a free-standing (-101) film of 8 cation layers cut from monoclinic (P21/c) Hf0.5Zr0.5O2, Hf and Zr in alternate planes, with 1 HF taken up on each face per 35 Å² cell by LDA on r²SCAN+rVV10 geometries (remark: not checked against measurements) -> specific surface energy (mean of both faces, relative to the crystal and free HF at 0 K) 0.49 J/m², energy with respect to the bulk monoclinic (P21/c) phase and isolated HF at 0 K 133.5 meV per cation, total-energy change on adsorption per HF added to the pristine slab (negative if stabilizing) -2.383 eV